Calculated properties

Calculations on rhombohedral ordered In0.5Ga0.5Sb0.75As0.25 (No. 160) with HSE06 hybrid DFT yield a density of states within about 0.2 eV of the Fermi level of 0.038 states/eV per atom.
With DFT (PBEsol), we obtain for trigonal Ti2VSi2C5 (No. 156) a magnetic moment of 0.01 μB/atom.